DFT results

| Compound | Space group | Method | Remark | D(E) averaged from about 0.2 eV below to about 0.2 eV above EF [states/eV per atom] | Average vF [10⁵ m/s] |
|---|---|---|---|---|---|
| ZrAgIn2 | P4/mmm | vdW-DF-cx | - | 0.394 | 5.696 |
| orthorhombic CNb2Si | #44 | HSE03 | doubtful: the cells may differ in a second way, such as a distortion that only some of them made, so their differences needn't come from the stated change | 0.180 | 3.109 |